| crystal | method | remark | result |
|---|---|---|---|
| coherently strained V film on bare ZrN(100) | DFT-PBEsol | the same calculation in r2SCAN+rVV10 missed its lab check on wetting; the program warned about an electronic state | binding energy per atom of the first monolayer against free atoms (positive if bound) 4.58 eV |
| pseudomorphic Co on bare cubic TaN(100) | r2SCAN+rVV10 | this method missed its lab check on wetting; depends on the slab's thickness, as the crystal is unstable; includes a change of the substrate itself; a soft, vacancy-free slab, unlike the real crystal; the slab's layers can slide, which moves energies by 0.2 eV | binding energy per atom of the first monolayer against free atoms (positive if bound) 4.29 eV |
| pseudomorphic Fe on bare TiC(100) | r2SCAN+rVV10 in VASP | this method missed its lab check on wetting | binding energy per atom of the first monolayer against free atoms (positive if bound) 3.94 eV |
| coherently strained Pt film on bare TiC(100) | DFT-PBEsol | the same calculation in r2SCAN+rVV10 missed its lab check on wetting; the program warned about an electronic state | binding energy per atom of the first monolayer against free atoms (positive if bound) 6.08 eV |
| pseudomorphic Pt on Ta(110) | rev-vdW-DF2 | the same calculation in r2SCAN+rVV10 missed its lab check on wetting; the program warned about an electronic state | binding energy per atom of the first monolayer against free atoms (positive if bound) 7.15 eV |
| pseudomorphic vanadium on copper (111) | rev-vdW-DF2 | the same calculation in r2SCAN+rVV10 missed its lab check on wetting; the program warned about an electronic state | binding energy per atom of the first monolayer against free atoms (positive if bound) 4.76 eV |
| pseudomorphic nickel on iridium (110) | rev-vdW-DF2 | the same calculation in r2SCAN+rVV10 missed its lab check on wetting; the program warned about an electronic state | binding energy per atom of the first monolayer against free atoms (positive if bound) 5.28 eV |
| coherently strained Pb film on bare ZrN(100) | rev-vdW-DF2 | the same calculation in r2SCAN+rVV10 missed its lab check on wetting; the program warned about an electronic state | binding energy per atom of the first monolayer against free atoms (positive if bound) 3.11 eV |
| pseudomorphic nickel on gold (111) | rev-vdW-DF2 | the same calculation in r2SCAN+rVV10 missed its lab check on wetting; the program warned about an electronic state | binding energy per atom of the first monolayer against free atoms (positive if bound) 3.86 eV |
| pseudomorphic Co on Ru(0001) | r2SCAN+rVV10 | this method missed its lab check on wetting | binding energy per atom of the first monolayer against free atoms (positive if bound) 4.86 eV; energy per atom to bury the first monolayer under the substrate's top layer 0.40 eV |
| pseudomorphic niobium on ruthenium (0001) | rev-vdW-DF2 | the same calculation in r2SCAN+rVV10 missed its lab check on wetting; the program warned about an electronic state | binding energy per atom of the first monolayer against free atoms (positive if bound) 7.24 eV |
| pseudomorphic Ni on TiN(111) with a full monolayer of O on the next N sites | rev-vdW-DF2 | the same calculation in r2SCAN+rVV10 missed its lab check on wetting; the program warned about an electronic state; an idealized termination | binding energy per atom of the first monolayer against free atoms (positive if bound) 3.13 eV |
| pseudomorphic Pd on Zr(0001) | r2SCAN+rVV10 | this method missed its lab check on wetting; the slab's magnetism may be an artefact | binding energy per atom of the first monolayer against free atoms (positive if bound) 5.41 eV; energy per atom to bury the first monolayer under the substrate's top layer 0.36 eV |
| pseudomorphic Co on bare TiN(100) | r2SCAN+rVV10 | this method missed its lab check on wetting | binding energy per atom of the first monolayer against free atoms (positive if bound) 3.53 eV |
| pseudomorphic vanadium on aluminum (111) | r2SCAN+rVV10 in VASP | this method missed its lab check on wetting | binding energy per atom of the first monolayer against free atoms (positive if bound) 4.12 eV; energy per atom to bury the first monolayer under the substrate's top layer -1.02 eV |
| pseudomorphic vanadium on rhodium (100) | rev-vdW-DF2 | the same calculation in r2SCAN+rVV10 missed its lab check on wetting; the program warned about an electronic state | binding energy per atom of the first monolayer against free atoms (positive if bound) 5.67 eV |
| pseudomorphic platinum on iridium (100) | rev-vdW-DF2 | the same calculation in r2SCAN+rVV10 missed its lab check on wetting; the program warned about an electronic state | binding energy per atom of the first monolayer against free atoms (positive if bound) 6.41 eV |
| pseudomorphic platinum on vanadium (110) | rev-vdW-DF2 | the same calculation in r2SCAN+rVV10 missed its lab check on wetting; the program warned about an electronic state | binding energy per atom of the first monolayer against free atoms (positive if bound) 6.91 eV |
| pseudomorphic nickel on aluminum (100) | rev-vdW-DF2 | the same calculation in r2SCAN+rVV10 missed its lab check on wetting; the program warned about an electronic state | binding energy per atom of the first monolayer against free atoms (positive if bound) 5.03 eV |